Relaxed structures from a DFT study of the reaction N2O* → N2* + O* on Mo(110) precovered with 10.7 CO per nm²

They can include metastable forms and reference structures, such as a clean host or a free molecule. Learned potentials proposed many of the starting structures, and made any amorphous part.

A slab (C12Mo64O12), relaxed in rev-vdW-DF2 with the first 32 atoms held:
88
Lattice="10.9074 0 0 -3.6358 10.2836 0 0 0 22.5" pbc="T T F"
Mo 0 0 6
Mo 2.727 0 6
Mo 5.454 0 6
Mo 8.181 0 6
Mo -0.909 2.571 6
Mo 1.818 2.571 6
Mo 4.545 2.571 6
Mo 7.272 2.571 6
Mo -1.818 5.142 6
Mo 0.909 5.142 6
Mo 3.636 5.142 6
Mo 6.363 5.142 6
Mo -2.727 7.713 6
Mo 0 7.713 6
Mo 2.727 7.713 6
Mo 5.454 7.713 6
Mo 0.909 1.285 8.226
Mo 3.636 1.285 8.226
Mo 6.363 1.285 8.226
Mo 9.089 1.285 8.226
Mo 0 3.856 8.226
Mo 2.727 3.856 8.226
Mo 5.454 3.856 8.226
Mo 8.181 3.856 8.226
Mo -0.909 6.427 8.226
Mo 1.818 6.427 8.226
Mo 4.545 6.427 8.226
Mo 7.272 6.427 8.226
Mo -1.818 8.998 8.226
Mo 0.909 8.998 8.226
Mo 3.636 8.998 8.226
Mo 6.363 8.998 8.226
Mo 2.727 0.011 10.39
Mo 1.827 2.577 10.441
Mo -3.634 10.279 10.435
Mo 4.556 10.253 10.418
Mo 5.47 0.014 10.468
Mo -0.89 2.566 10.463
Mo 4.533 2.591 10.458
Mo 7.28 2.566 10.48
Mo 0.919 5.123 10.453
Mo 3.638 5.145 10.463
Mo 9.085 5.139 10.477
Mo 6.343 5.159 10.466
Mo -0.014 7.692 10.471
Mo 2.734 7.702 10.464
Mo 5.447 7.709 10.461
Mo 8.153 7.717 10.457
Mo 6.388 1.292 12.595
Mo 9.134 1.287 12.649
Mo 8.187 3.955 12.624
Mo -0.91 6.413 12.57
Mo 0.938 1.243 12.664
Mo 3.65 1.324 12.684
Mo 0.016 3.832 12.659
Mo 2.687 3.835 12.71
Mo 5.495 3.86 12.717
Mo 1.79 6.42 12.706
Mo 7.252 6.478 12.67
Mo -1.843 8.988 12.676
Mo 0.893 9.04 12.677
Mo 3.654 9.03 12.71
Mo 6.356 9.018 12.707
Mo 4.526 6.42 12.816
C 9.48 2.663 14.011
C -2.463 7.739 14.109
C 6.484 3.133 14.338
C 0.731 6.846 14.377
C 0.055 9.626 14.435
C 2.949 9.878 14.408
C 3.798 2.207 14.522
C 1.913 4.249 14.544
C 5.416 5.644 14.505
C 3.526 7.159 14.475
O -1.304 3.784 14.57
C 5.831 9.374 14.647
C 1.033 1.031 14.71
O 8.118 6.871 14.903
O 6.857 2.868 15.416
O 0.298 6.892 15.463
O 2.738 10.224 15.504
O 5.676 5.519 15.634
O 3.309 7.301 15.616
O -0.184 9.724 15.572
O 3.908 2.408 15.664
O 1.624 4.332 15.666
O 5.682 9.479 15.788
O 1.036 0.979 15.858
